Task: estimate the r2SCAN result for an O atom (bonded to 1 In and 2 Ga; 3.11 Å from the defect) at an O vacancy holding one H (charge +1; as H on metal; the missing O was bonded to 3 In; nearest metals In at 1.9 Å, In at 2.2 Å, In at 2.3 Å, Ga at 2.9 Å and Ga at 3.5 Å) in a-InGaZnO4 (cooling rate 3 K/ps) (remark: such values missed their lab check; a learned potential made the glass).
Answer: ¹⁷O quadrupole coupling C_Q (eQV_zz/h) 5.11 MHz and quadrupole asymmetry parameter η 0.48